When β-lead(II) oxide is calculated with r²SCAN+rVV10, the elastic stiffness constant C11 is 37.6 GPa, the elastic stiffness constant C12 is 7.3 GPa, the elastic stiffness constant C13 is 13.4 GPa, the elastic stiffness constant C22 is 50.1 GPa, the elastic stiffness constant C23 is 32.8 GPa and the elastic stiffness constant C33 is 112 GPa.